First-principles data

formula  symmetry  system  functional  remark  ²⁵Mg A-tensor eigenvalue closest to zero [MHz]  intermediate-magnitude principal value of the ²⁵Mg hyperfine tensor [MHz]  largest-magnitude principal value of the ²⁵Mg hyperfine tensor [MHz]
MgO  Fm-3m  Pt on Mg's site, charge +1, spin 1/2, about D4h symmetry, nucleus: Mg with 6 O at 2.07 to 2.18 Å, 4.24 Å from the atom with the most spin, mean of 4 alike  HSE  the isotropic part lacks core polarization  -0.41  -0.42  -0.70